First-principles data

| compound | symmetry | case | method | remark | result |
|---|---|---|---|---|---|
| Ta at the Ru(0001)/TiN(111) coincidence interface with N-terminated TiN | - | site of lowest segregation energy, one solute atom per 1.01 nm², near-coincidence match of 16:13 surface cells, in-plane rotation 13.9°, misfit accommodated by straining TiN 0.3% and 0.3% | r²SCAN | an idealized interface, with no sites tried inside the TiN | distance between the tantalum solute and its closest nitrogen neighbor 2.12 Å; distance between the tantalum solute and its closest ruthenium neighbor 2.68 Å; Bader charge of the Ta solute 1.79 e; Voronoi volume of the Ta solute 12.5 Å^3 |
| the reaction C2H4* → 2 CH2* on Si-terminated tetragonal MoSi2(112) | - | - | RPBE//rev-vdW-DF2 | not checked against measurements | surface reaction energy ΔE, each adsorbate in its own cell 0.22 eV |
| (2×1) Si(100) with one fluorine atom chemisorbed on each atom of the surface dimers | - | etch step (*Si)2(*SiF)SiF + F2(g) → (*Si)(*SiF)SiF2 + *SiF (F2 breaking the Si-Si back bond; biaxially strained by +2%), 1.23 nm² slab model | r²SCAN+rVV10 | its k-points omit Γ, so the gap may be too wide | vacuum-aligned HOMO level of the starting slab -6.90 eV; slab conduction band minimum (CBM) including surface states, relative to vacuum, before reaction -5.51 eV; vacuum-referenced energy of the slab's highest occupied state after reaction and desorption of any volatile product -7.01 eV; vacuum-referenced energy of the slab's lowest unoccupied state after reaction and desorption of any volatile product -5.41 eV |
| ordered Hf0.5Zr0.5O2 | Pc | substitutional tungsten impurity at the hafnium site (W_{Hf}), alloy with ordered site occupancies, energetically preferred defect structure taken separately for each charge | HSE | not checked against measurements | ε(+2/+1) − E_v 3.07 eV; rate of change with pressure of E_T − E_V for the (+2/+1) level -5 meV/GPa; ∂(E_CBM − ε(+2/+1))/∂P 16 meV/GPa |
| the reaction MoH(EtCp)* → MoH* + (EtCp)* on Mo(110) | - | - | r²SCAN+rVV10//rev-vdW-DF2 | the same calculation in rev-vdW-DF2 missed its lab check; the saddle has no imaginary mode on a rigid slab | transition-state energy relative to the adsorbed reactant 0.49 eV |
| model SiOCH: methylated a-SiO2, 2.8 Si-CH3 nm⁻², 1.4 OH nm⁻² | - | bis(ethylcyclopentadienyl)ruthenium adsorbed on a full inhibitor layer of butylphosphonic acid (bound by BuPO3H2 + OH* → PC4H10O3* + H2O; 0.7 per nm²), slab cell with a surface area of 1.45 nm² | transition-state theory on r²SCAN+rVV10 | not checked against measurements; one patch of a glass that a learned potential made; the slab may have a lower form; with estimated vibrations | Arrhenius activation energy E_a,des for desorption of the intact molecule, T = 250 °C 0.79 eV; log10 of the prefactor of molecular desorption in s⁻¹ at 250 °C 18.2; log10 of the rate constant for non-dissociative desorption in s⁻¹ at 150 °C 8.9; log10 of the rate constant for non-dissociative desorption in s⁻¹ at 250 °C 10.7; log10 of the rate constant for non-dissociative desorption in s⁻¹ at 350 °C 11.9 |
| amorphous InGaZnO4 (cooled at 3 K/ps) | - | O atom (bonded to 2 In and 1 Ga at 1.82 to 2.16 Å) (the higher in coupling of 2 such), defect-free, quenched sample 2 | HSE06 on r²SCAN geometries | such values missed their lab check; a learned potential made the glass | C_Q (e²qQ/h) of ¹⁷O 5.53 MHz |
| Si2N2O with an amorphous structure | - | reaction Si-N + HF → Si-F + H-N of one molecule with one Si-N bond, one representative scissile bond of 1.75 Å making angles of 87° and 134° at N, first shells: 1 O and 3 N around the attacked Si, 3 Si around the leaving N | transition-state theory on r²SCAN+rVV10 | not checked against measurements; a learned potential made the glass; other bonds change too; the highest of 3 saddles; no tunnelling or back reaction | log10(A/s⁻¹) at 900 °C (ZPE term included in A) 12.2 |
| hydroxylated m-ZrO2(-111) slab carrying 4.5 bridging OH per nm² | - | reaction C2H3O2* + H2 → AcOH + H* at a full inhibitor layer of acetic acid (bound by AcOH + OH* → C2H3O2* + H2O; 4.5 per nm²), slab cell with a surface area of 1.33 nm² | r²SCAN+rVV10 | this method missed its lab check on layers' densities and losses | ΔE, separated reactants → adsorbed products 0.94 eV; reaction energy including product desorption, relative to the separated reactants 2.31 eV; desorption energy of the gaseous by-product 1.37 eV |
| Si3Ge (space group P-4m2) in which Sn replaces 2.08% of the Si atoms (7.5×10²⁰ cm⁻³) | - | ordered alloy, periodic array of neutral dopants, site beside 2 Si and 2 Ge, at the undoped r2SCAN lattice, site symmetry mm2, no spin-orbit coupling | r²SCAN | not checked against measurements; another form is close in energy, and other methods may prefer it | ratio of free-carrier concentration in the host bands to dopant concentration 0.00 |
| AlN(0001), with NH2 on three in four of the top Al atoms and NH3 on the rest, carrying the product of N-H* + Mo(NtBu)2(NMe2)2 → N-Mo(NtBu)2(NMe2)* + HNMe2 | - | H2 adsorbed, slab cell with a surface area of 1.00 nm² | optB88-vdW//r²SCAN+rVV10 | not checked against measurements; the polar slab has an unscreened field; the precursor's own reaction is doubtful | molecular adsorption energy (negative if bound) -0.13 eV |
| clean (100) surface of MgO | - | surface Mg atom (bonded to 5 O; 2.2 Å below the adsorbate-free surface's top heavy atom) beside intact adsorbed TiCl4, θ = 0.71 nm⁻² | PBEsol ΔSCF on r²SCAN+rVV10 geometries | its lab check passed, but had no case like this; its calibration, in a metal, may not carry over; a bond of the surface opens | Mg 2p3/2 core-level binding energy (CLBE, from the surface's pre-adsorption vacuum level, aligned to one measured peak) 53.46 eV |